Calculations on GaN (P63mc) with In on 1.39% of the Ga sites (6.1×10²⁰ cm⁻³) (periodic array of neutral dopants, at the undoped r2SCAN lattice, no spin-orbit coupling) with DFT (r2SCAN) (remark: not checked against measurements) yield a conduction band velocity normalized to the undoped band's at the level one electron per dopant would reach (corrected for the dopant array's band folding) of 0.99, a fraction of spectral weight remaining in the unfolded conduction band at the one-electron-per-dopant filling level of 99 %, an indium admixture in the conduction band at the level reached if each dopant gave one electron of 1.6 % and a projected weight of the undoped conduction band on the atom to be replaced, at the level one electron per dopant would reach of 0.5 %.
With r2SCAN ΔSCF on r2SCAN+rVV10 geometries, we obtain for a surface Zn atom (bonded to 3 O, and to O of the adsorbate; 1.4 Å below the adsorbate-free surface's top heavy atom) beside the adsorbed product of the step O-GaMe2* + H2O → O-GaMe(OH)* + CH4 (earlier: GaMe3 binds at O-H and loses Me as CH4) on hydroxylated wurtzite ZnO(0001), with 5.6 bridging OH per nm² (coverage 0.92 per nm²) (remark: its lab check passed, but had no case like this; the slab has an unscreened polarization field; the slab's own field lowers the top's lines by roughly 0.2 eV against the substrate's; the product may have lower forms) a Zn 2p3/2 BE shift from the substrate signal of -0.04 eV and an initial-state contribution to the Zn 2p3/2 core-level shift relative to the substrate peak of -0.22 eV.
Calculations on the reaction Ir(C2H4)2(Cp)* → Ir(C2H4)2* + (Cp)* on Ir(111) precovered with 7.4 O per nm² (1.61 nm² cell) with harmonic transition-state theory on r2SCAN+rVV10//rev-vdW-DF2 (remark: the same calculation in rev-vdW-DF2 missed its lab check on clean surfaces' barriers; the barrier may be far too high, as the path may not begin at the reactant's lowest pose; DFT didn't follow the whole path; may be too fast, as any rise to the separated fragments isn't counted) yield a log10(k1/s⁻¹), forward step, T = 200 °C of -5.7, a log10(k1/s⁻¹), forward step, T = 300 °C of -2.4 and a log10(k1/s⁻¹), forward step, T = 400 °C of 0.0.
With RPBE//rev-vdW-DF2, we obtain for the step N2H4* + F* → NH2NH* + HF* on Rh(111) with a preadsorbed F coverage of 9.9 nm⁻² (1.01 nm² cell) (remark: not checked against measurements; an adsorbed state may be short-lived) an energy change of the surface reaction, each species adsorbed on its own of -0.11 eV.
Calculations on the elementary step CH3CH2OH* → CH3CH2O* + H* on (CH3)3CN-covered Mo(110) with 2.9 preadsorbed (CH3)3CN per nm² (1.75 nm² cell) with harmonic transition-state theory on RPBE//rev-vdW-DF2 (remark: the reactant is unbound in this method, so this means little) yield a log10(k1/s⁻¹), forward step, T = 200 °C of 7.4, a log10(k1/s⁻¹), forward step, T = 300 °C of 8.2 and a log10(k1/s⁻¹), forward step, T = 400 °C of 8.8.
Calculations on a Ga atom (bonded to 4 O; 3.07 Å from the defect) at an O vacancy holding one H (charge +1; as H on metal; the missing O was bonded to 1 In, 1 Ga and 1 Zn; nearest metals Ga at 1.8 Å, In at 2.1 Å, Zn at 2.3 Å, Ga at 3.1 Å and In at 3.7 Å) in amorphous In-Ga-Zn oxide (In:Ga:Zn = 3:2:1) with DFT (r2SCAN) (remark: such values missed their lab check; a learned potential made the glass) yield a C_Q(⁷¹Ga) of -20.9 MHz and an EFG asymmetry parameter η of 0.67.
Calculations on a Cl atom (bonded to Ti; Cl-Ti 2.20 Å) of intact adsorbed TiCl4 on amorphous HfO2 with 6.7 F atoms/nm² (coverage 0.84 per nm²) with HSE06 ΔSCF on r2SCAN+rVV10 geometries (remark: its lab check passed, but had no case like this; one small patch, and a learned potential made the glass; the surface is metastable, as it has a lower form; a bond of the surface opens) yield a Cl 2p3/2 binding energy (referenced to the vacuum level of the adsorbate-free surface, calibrated to one measured line) of 203.74 eV.
Calculations on an In atom (with a share of the trapped electrons; neighbours O at 2.09, 2.11, 2.16 and 2.56 Å; nearest metal In at 2.79 Å; 4.7 Å from the defect) at interstitial H (charge -1; as a hydroxyl; nearest metals Ga at 2.6 Å, In at 2.7 Å, In at 2.9 Å, In at 2.9 Å and Ga at 2.9 Å) in amorphous InGaO_x (In/Ga = 1/1) with DFT (r2SCAN) (remark: such values missed their lab check, which had only other elements; a learned potential made the glass; metals trap two of the electrons, and in HSE06 such forms are almost never as stable as charge +1) yield a ¹¹⁵In NMR quadrupolar coupling parameter C_Q of 135 MHz and an EFG asymmetry parameter η of 0.43.
Calculations on an Y_Ga center in zinc-blende GaP (space group F-43m) (charge 0, atom: P with 3 Ga at 2.34 Å and 1 Y at 2.63 Å, 2.6 Å from the defect) with PBEsol ΔSCF on r2SCAN geometries (remark: such values missed their lab check, which had only other elements; one k-point can split like atoms by about 0.3 eV) yield a P 2p core-level binding energy shift from the defect-free crystal of -0.48 eV.
Calculations on the reaction O-H* + SiH2Cl2 → O-SiH2Cl* + HCl (first ligand exchange) on hydroxylated β-Ga2O3(010), with 5.8 terminal OH and 5.8 bridging OH per nm² (1.37 nm² cell) with RPBE//r2SCAN+rVV10 (remark: r2SCAN+rVV10 missed its lab check on barriers; a higher saddle may lie on the way; a lower path may exist; other bonds change too) yield an E_act, referenced to an intermediate of 0.88 eV, a ΔE‡ relative to separated reactants of 0.71 eV, an activation energy of the back reaction from an intermediate of 0.96 eV and an effective barrier with desorption included (largest climb from any state to a later one along the reaction path) of 0.88 eV.
Calculations on interstitial Pd in α-Al2O3 (space group R-3c) (in the lowest form on its migration path) with hybrid DFT (HSE06) (remark: not checked against measurements) yield a relaxation volume at charge +2, Fermi level at the top of the valence band of 17.7 Å3 and a relaxation volume for q = +2, EF at the CBM of 34.1 Å3.
With rev-vdW-DF2 on r2SCAN+rVV10 geometries, we obtain for one HCl molecule in non-crystalline SiO2 of normal mass density from a bond-switching simulation (at one cell's bottleneck, in a ring of 7 Si and 7 O atoms, centred 2.27 Å from the nearest atom of the undisturbed glass, closest contact H to O 1.92 Å) (remark: not checked against measurements; the glass is a bond-switching model; the top is approximate, as no saddle converged) a permeation energy barrier ΔE_perm (top of the easiest pathway through the glass, with the free gas as zero) of 1.09 eV and a diffusion barrier (highest point on the lowest-barrier path through the glass, relative to the lowest-energy site) of 1.35 eV.
Calculations on the reaction SiHCl3(g) → SiCl3* + H* (dissociative adsorption; SiCl3 goes to the Sn atom and H to the Ge atom) at the two atoms of one dimer (bare Ge and bare Sn) on clean germanium (001) surface with a 2×1 reconstruction (2.56 nm² cell) with rev-vdW-DF2//r2SCAN+rVV10 (remark: not checked against measurements) yield a pre-reaction adsorption energy, negative when bound of -0.39 eV and an E_rxn (product vs. separated reactants) of -1.07 eV.
Calculations on a Na_In center in zinc-blende InP (net spin 0 μB at charge 0 and 1 μB at charge -1) with DFT (r2SCAN) (remark: the spin is unsure; one charge would lose its carrier to a band; this method missed its lab check) yield a transition level ε(0/1−) measured from the VBM of -0.10 eV and a transition level ε(0/1−) measured down from the CBM of 1.13 eV.
With r2SCAN ΔSCF on r2SCAN+rVV10 geometries, we obtain for a C atom (bonded to 3 H and N; C-N 1.45 Å; one of 7 alike) of intact adsorbed Zr(NMe2)4 on bare (-111) surface of monoclinic ZrO2 (coverage 0.75 per nm²) (remark: its lab check passed, but had no case like this; at best metastable, as a reacted form is lower) a C 1s binding energy (referenced to the vacuum level of the adsorbate-free surface, calibrated to one measured line) of 290.47 eV.
With DFT (PBEsol), we obtain for P_Nb at the 1/2⟨111⟩ edge dislocation in Nb (space group Im-3m) (Burgers vector 1/2⟨111⟩, line along ⟨112⟩, glide plane (110), one defect per 8.0 Å of line) (remark: the same calculation in r2SCAN missed its lab check in other metals) a defect–dislocation binding energy, positive for attraction of 1.13 eV.
Calculations on N_O–Sn_In in c-In2O3 (charge +1, spin 1/2, on the In site with 6 O at a mean 2.18 Å, about C1 symmetry, nucleus: O with 4 In at 2.10 to 2.24 Å, 2.92 Å from the atom with the most spin) with hybrid DFT (HSE06) yield a smallest-magnitude principal value of the ¹⁷O hyperfine tensor of 0.62 MHz, an intermediate-magnitude principal value of the ¹⁷O hyperfine tensor of 1.32 MHz, a largest-magnitude principal value of the ¹⁷O hyperfine tensor of -18.7 MHz and an A_iso^core(¹⁷O) of 5.19 MHz.
Calculations on O_i point defect near the interface of a-HfO2 on a-InGa3Zn2O8 (0.4 Å into the amorphous InGa3Zn2O8 from interface 2, bonded to 1 Ga + 1 Hf + 1 O at charge 0, bonded to 1 Ga + 2 Hf + 1 Zn at charge -2) with hybrid DFT (HSE06) (remark: one site in one model; a metastable level; this method missed its lab check; includes rebonding) yield a Franck–Condon (vertical) transition level from charge -1 to -2, above Ev of a-InGa3Zn2O8 of 3.55 eV, a lattice relaxation energy following the vertical -1 → -2 transition of 1.95 eV, a Franck–Condon (vertical) transition level from charge -2 to -1, above Ev of a-InGa3Zn2O8 of 0.22 eV, a lattice relaxation energy following the vertical -2 → -1 transition of 1.37 eV and a ΔQ (-1/-2) of 7.5 amu^½ Å.
With transition-state theory with Eckart tunneling on PW6B95-D3(BJ)//ωB97X-D3(BJ), we obtain for the gas-phase formation of MoCl2I3 and HCl from MoCl3I2 and HI by protonolysis (remark: the same calculation in ωB97M-V missed its lab check on rates) a log₁₀ of the second-order rate constant (cm³ molecule⁻¹ s⁻¹) in the infinite-pressure limit at 100 °C of -16.5, a log₁₀ of the second-order rate constant (cm³ molecule⁻¹ s⁻¹) in the infinite-pressure limit at 200 °C of -15.9, a log₁₀ of the second-order rate constant (cm³ molecule⁻¹ s⁻¹) in the infinite-pressure limit at 300 °C of -15.6 and a log₁₀ of the second-order rate constant (cm³ molecule⁻¹ s⁻¹) in the infinite-pressure limit at 400 °C of -15.3.
Calculations on a Zn_Sn center in rutile SnO2 (space group P4_2/mnm) (charge +2, spin 2, about C2v symmetry, nucleus: Sn with 6 O at 2.04 to 2.07 Å, 4.71 Å from the atom with the most spin, mean of 2 alike) with DD-PBE0 on HSE06 geometries (remark: a lower, rearranged state exists; the isotropic part lacks core polarization) yield an isotropic ¹¹⁹Sn hyperfine coupling constant A_iso of 7.07 MHz and an axial component b of the tin-119 hyperfine tensor (A∥ = A_iso + 2b) of 0.12 MHz.
With DFT (r2SCAN), we obtain for an O atom (bonded to 2 Ga and 1 Zn; 3.46 Å from the defect) at an O vacancy (charge 0; the missing O was bonded to 1 Ga and 2 Zn; nearest metals Ga at 1.5 Å, Zn at 1.6 Å, Zn at 2.5 Å, Ga at 3.2 Å and Ga at 3.5 Å) in amorphous Ga-Zn oxide (Ga:Zn = 5:1) (remark: not checked against measurements; a learned potential made the glass; with the core hole its sign may differ) an initial-state oxygen 1s core-electron binding energy minus its mean value in the film without defects of -0.58 eV and an initial-state O 1s core-level binding energy shift relative to the same atom in the defect-free structure of -0.05 eV.
Calculations on the aqueous cleavage of the Si-O bond of SiF3-OSi(OH)3 (a cluster model of SiO2) by HF2⁻ (2 further explicit waters, etchant at 1 mol/L, associative path) with ωB97M-V/SMD//B3LYP-D4 (remark: this method missed its lab check) yield a free energy of the pre-reaction complex with respect to the isolated reactants at 25 °C of -0.6 kJ mol⁻¹, a ΔG(INT1, adduct) at 25 °C relative to separated reactants of -31.7 kJ mol⁻¹, a Gibbs energy change from the separated reactants to transition state 2 (formation of the Si–F bond accompanied by hydrogen transfer) at 25 °C of -6.0 kJ mol⁻¹, a Gibbs free energy of the second intermediate (adduct) relative to the separated reactants at 25 °C of -26.9 kJ mol⁻¹, a G(INT3, adduct) − G(separated reactants) at 25 °C of -46.6 kJ mol⁻¹ and a free energy of the Si–O bond-breaking transition state TS4 relative to the isolated reactants at 25 °C of -28.9 kJ mol⁻¹.
With ωB97X-D3(BJ), we obtain for the gas-phase formation of Ir(OOH)(CO)3 and HCl from IrCl(CO)3 and H2O2 by protonolysis an entropy of the singlet transition state relative to the separated reactants at 298 K and 1 bar of -175.7 J/(mol K) and a zero-point vibrational energy contribution to the enthalpy of activation from separated reactants along the singlet path of 3.5 kJ mol⁻¹.
Calculations on the reaction Hf-O + HBr → Hf-Br + H-O of one molecule with one Hf-O bond in HfAl2O5 in non-crystalline form (at one 2.11 Å bond picked as typical, with the attacked Hf bonded to 7 O, and the leaving O to 2 Al and 1 Hf at angles of 100° and 101° to the bond) with PBE0-D3(BJ) on r2SCAN+rVV10 geometries (remark: a learned potential made the glass) yield a computed Eg(Γ) before the molecule arrives of 6.57 eV.